DFT results

compound & symmetry & theory & remark & result \\
\hline
NiAl(110) (Pm-3m) grown on Fe(110) (Im-3m) & - & r2SCAN+rVV10 & - & work per unit area to separate the interface into two free surfaces 4.65 J m-2; minimum distance across the interface d$_{min}$ 2.51 angstrom; contact potential difference Φ(NiAl) − Φ(Fe) -0.134 eV \\
Rh(111)/monolayer MoSSe (S side down) & - & r2SCAN+rVV10 & - & unrelaxed W$_{sep}$ 1.66 J m-2; equilibrium interlayer distance d$_{eq}$ 2.16 angstrom; work function Φ of the contact 5.21 eV; sheet-induced vacuum level shift -0.849 eV \\
Ni$_3$B(011) (Pnma) grown on MgNb$_2$O$_6$(110) (Pbcn) & - & r2SCAN+rVV10 & this method failed a lab check: work of separation & work per unit area to separate the interface into two free surfaces 1.66 J m-2 \\
B$_6$P(01-12) (R-3m) on a Ba$_2$TiO$_4$(010) (P2$_1$/c) substrate & - & r2SCAN+rVV10 with HSE06 band edges & - & valence band offset ΔE$_v$ (positive if lower in Ba$_2$TiO$_4$) 0.805 eV; conduction band offset ΔE$_c$ (positive if lower in Ba$_2$TiO$_4$) -1.76 eV \\
BiOI(001) (P4/nmm) grown on Ba$_2$ZrO$_4$(001) (I4/mmm) & - & r2SCAN+rVV10 & - & work per unit area to separate the interface into two free surfaces 0.318 J m-2; minimum distance across the interface d$_{min}$ 3.82 angstrom; interfacial dipole shift 1.08 eV \\
interface between Zn and In$_2$AsP(001) & - & r2SCAN & - & specific interfacial energy 0.476 J m-2 \\
In$_{0.8125}$Al$_{0.1875}$As$_{0.1875}$P$_{0.8125}$/In$_{0.875}$Ga$_{0.125}$As$_{0.4375}$P$_{0.5625}$ on InP(001) & - & HSE06 with spin–orbit coupling & - & conduction band offset ΔE$_c$ (positive if lower in In$_{0.8125}$Al$_{0.1875}$As$_{0.1875}$P$_{0.8125}$) -0.364 eV; valence band offset ΔE$_v$ (positive if lower in In$_{0.875}$Ga$_{0.125}$As$_{0.4375}$P$_{0.5625}$) -0.217 eV; calculated E$_g$(In$_{0.8125}$Al$_{0.1875}$As$_{0.1875}$P$_{0.8125}$) 1.52 eV; calculated E$_g$(In$_{0.875}$Ga$_{0.125}$As$_{0.4375}$P$_{0.5625}$) 0.939 eV \\
V$_6$Ga$_2$H & P-4m2 & r2SCAN & - & maximum local moment m$_{max}$ 1.28 Bohr magnetons; magnetisation μ$_{0M}$ 0.05 T; Fermi-level spin polarization magnitude 4 % \\
(121) CaMg$_5$Zn$_2$ surface & Immm & r2SCAN & - & work function Φ 3.65 eV \\
Fm-3m PbS(100) on P42/mnm SnO2(100) & - & r2SCAN+rVV10 & - & work per unit area to separate the interface into two free surfaces 0.391 J m-2; minimum distance across the interface d$_{min}$ 2.59 angstrom; interfacial dipole shift -1.02 eV \\
Bi(0001)/monolayer GaTe & - & r2SCAN+rVV10 & - & unrelaxed W$_{sep}$ 0.237 J m-2; equilibrium interlayer distance d$_{eq}$ 3.53 angstrom; work function Φ of the contact 4.20 eV; sheet-induced vacuum level shift -0.214 eV \\
SrAu$_2$O$_4$(112) (I4$_1$/a) grown on BN(0001) (P6$_3$/mmc), lattice match 2 & - & r2SCAN+rVV10 & - & work per unit area to separate the interface into two free surfaces 0.331 J m-2; minimum distance across the interface d$_{min}$ 1.58 angstrom; interfacial dipole shift 0.410 eV \\